| formula | symmetry | case | method | remark | ΔE_f [eV] |
|---|---|---|---|---|---|
| In3Ga3PAs5 | R3 | neutral As vacancy defect (VAs) (site 3 of 3), 24-atom cell, from the pure elements | PBE+D4 | doubtful: it includes the strain energy of another functional's geometry | 2.60 |